Calculated properties

Within GW (G0W0@PBE), ordered In0.5Ga0.5AlSe3 in R3, rhombohedral (remark: doubtful: the step to a band edge, which was taken from another method's bands, may not hold here) is found to have a computed electronic band gap of 0.87 eV.
Within CHGNet 0.3.0 (machine-learned potential), GeSiSn in Imm2, orthorhombic (+1.6% (100) biaxial strain, out-of-plane dimension fixed) (remark: doubtful: it relaxed to a cell whose proportions differ from the given one's by over 8%) is found to have a total energy per atom referenced to zero strain of 4.531 meV per atom and a direction-averaged in-plane stress σip (positive for tension) of 1.632 GPa.